Calculated properties

rev-vdW-DF2 gives the band of the O-H stretch of weakly hydrogen-bonded OH bonded to Mo and Si (one mode per cell) at the reacting site after the step O-MoOCl3* + H → O-MoOCl2* + HCl (earlier: MoOCl4 binds at O-H and loses Cl as HCl) on α-cristobalite SiO2(101) surface with 4.9 single silanol groups per nm² (cell area 1.6 nm²) (remark: the product may have lower forms) a mean length of the stretching bonds of 0.986 Å.